Simulation summary

The (0001) surface of MnPt3Sb8 in R-3 (3.7 Å film) was studied in HSE06 (remark: not the ground state), where its net magnetic moment μ equals 0.24 μB per atom.
Within HSE06, IrPtCo₆Si₄ in #6 is found to have a net magnetic moment μ of 0.46 μB per atom.